Calculated properties

Crystal; Theory; Volume [Å³/atom]
beta-Ge₃N₄; PET-MAD-S 1.6 (machine-learned potential); 12.3